According to SevenNet-0 (machine-learned potential), CaFe4Sb12 (Im-3) has a volume of 23 Å^3/atom.
At the MACE-MPA-0 (machine-learned potential) level, Nb4Sb2O (P-6m2) (remark: doubtful: it relaxed to a cell whose proportions differ from the given one's by over 8%; without LO-TO splitting) shows a highest phonon wavenumber at q = 0 (without LO–TO splitting) of 584 cm-1.
At the DFT-PBEsol level, HfTi2W3N6 (P3m1) (-2% biaxial strain in the (0001) plane) shows a D(E) averaged from about 0.4 eV below to about 0.4 eV above EF of 0.348 states/eV per atom, an energy relative to the unstrained structure of 17.38 meV atom⁻¹ and an average of the two in-plane principal stresses (tension taken as positive) of -14.50 GPa.
At the LDA (VWN) level, an ultrathin sheet of NbMoSe2Te2 shows a D(E) averaged from about 0.2 eV below to about 0.2 eV above EF of 0.462 states/eV per atom.
At the DFT (r2SCAN) level, GeSc2SeTe3 (Imm2) shows a length of lattice vector a of 5.773 Å, a b-axis lattice constant of 5.818 Å, a cell length c of 11.70 Å, a density of 5.276 g/cm3, an avg. NN distance rNN of 2.793 Å and a distance from selenium to the closest atom in its first coordination shell of 2.679 Å.
At the B3LYP level, InGaSeTe (R3m) (remark: doubtful: the step to a band edge, which was taken from another method's bands, may not hold here) shows a computed band-gap energy of 0.4 eV.
At the PET-OMat-S (machine-learned potential) level, an ultrathin sheet of NiCl2 (-1.2% biaxial strain in its plane) (remark: without LO-TO splitting) shows a highest phonon wavenumber at q = 0 (without LO–TO splitting) of 268 cm-1.
At the PET-OMAD-S (machine-learned potential) level, ordered Sn0.5Ge0.5 (F-43m) shows a Hill shear modulus of 24.99 GPa, a Young's modulus (Voigt–Reuss–Hill average) of 64.09 GPa, a second-order elastic constant C11 of 71.87 GPa, a second-order elastic constant C12 of 37.76 GPa and a second-order elastic constant C44 of 32.27 GPa.
According to DFT-PBEsol, YGaN2 (P3m1) (+2.4% biaxial strain in the (0001) plane, other dimensions held) has an avg. NN distance rNN of 2.046 Å, a distance from yttrium to the closest atom in its first coordination shell of 2.187 Å and a distance from yttrium to the furthest atom in its first coordination sphere of 2.339 Å.
According to PBEsol+SOC, an ultrathin sheet of TaS2 has a D(E) averaged from about 0.2 eV below to about 0.2 eV above EF of 0.697 states/eV per atom.
At the r2SCAN+D3(BJ) level, β-MgCl2 (P-3m1) (+1% biaxial strain in the (0001) plane) shows a direction-averaged hole mass mh (harmonic mean) of 1.312 m0, an energy relative to the unstrained structure of 1.245 meV atom⁻¹ and an average of the two in-plane principal stresses (tension taken as positive) of 0.891 GPa.
According to DFT-PBE, Hf9Mo4Fe (P63/mmc) has a maximum spin magnetic moment on a single atom of 0.000 μ_B.
At the HSE06@PBE level, GaBS2 (P-6m2) (-2.4% biaxial strain in the (0001) plane) shows a computed band-gap energy of 1.9 eV.
At the GLLB-SC level, SiMoN2F4 (Amm2) (on the lattice of GeMoN2F4) (remark: doubtful) shows a direction-averaged hole mass mh (harmonic mean) of 2.399 m0.
At the DFT-PBEsol level, Ta2CrN3 (P-62m) (at 12 GPa) shows a D(E) averaged from about 0.2 eV below to about 0.2 eV above EF of 0.309 states/eV per atom, a spin polarization around the Fermi energy of 60.97 % and a maximum spin magnetic moment on a single atom of 1.558 μ_B.
At the MACE-MPA-0 (machine-learned potential) level, Sr3As4 (Fdd2) shows an E_form of -0.9 eV atom⁻¹.
At the DFT (LDA) level, ScBN2 (P-3m1) (remark: doubtful: it includes the strain energy of another functional's geometry) shows an E_form of -0.7 eV atom⁻¹.
At the DFT-PBE level, HfSi2C2Sn (P3m1) (remark: doubtful: it includes the strain energy of another functional's geometry) shows an E_form of 0.4 eV atom⁻¹.
According to PBE+D3(BJ), Hg2BiBr (R-3m) has a computed band-gap energy of 0.0 eV.
According to DFT-PBEsol, BaSrTi2O6 (P4mm) (-1.6% uniaxial strain along [110]) has a length of lattice vector a of 3.910 Å, a cell length c of 7.992 Å, a density of 5.665 g/cm3, an avg. NN distance rNN of 2.073 Å, a distance from strontium to the closest atom in its first coordination shell of 2.686 Å and a distance from strontium to the furthest atom in its first coordination sphere of 2.813 Å.
According to DFT-PBEsol, an ultrathin sheet of GeGa2Te4 has a lowest optical-branch frequency at the BZ center (negative for an imaginary mode) of -37.07 cm-1.
At the DFT (LDA) level, Zr6Al2CO (C2/m) (+2.4% biaxial strain in the (001) plane) shows a D(E) averaged from about 0.2 eV below to about 0.2 eV above EF of 0.658 states/eV per atom, an energy relative to the unstrained structure of 15.75 meV atom⁻¹ and an average of the two in-plane principal stresses (tension taken as positive) of 5.945 GPa.
At the DFT-PBE level, CoPtGeSi (Pm) (-0.75% biaxial strain in the (001) plane) shows a D(E) averaged from about 0.2 eV below to about 0.2 eV above EF of 0.220 states/eV per atom, an energy relative to the unstrained structure of 1.491 meV atom⁻¹ and an average of the two in-plane principal stresses (tension taken as positive) of -2.186 GPa.
According to HSE06@PBE, GaAlAs2 (Pmc21) has a computed band-gap energy of 1.8 eV.